DFT results

Calculations on a two-dimensional (2D) nanosheet of Ga2SSeTe with GGA-PBE (remark: doubtful) yield a work function of 5.13 eV.

Calculations on ScTiO3 (No. 167) with GGA-PBE yield a net moment of 0.20 μB/atom.

With GGA-PBE, we obtain for LaPd2Si2 (No. 139) ((001)-plane biaxial strain: -0.75%) a density of states within about 0.2 eV of the Fermi level of 0.537 states/eV per atom, an energy relative to the unstrained cell of 1.097 meV/atom and a mean in-plane stress, positive in tension of -1.235 GPa.

Calculations on CaHfPd4P4 (No. 12) with r²SCAN yield a density of states within about 0.2 eV of the Fermi level of 0.283 states/eV per atom.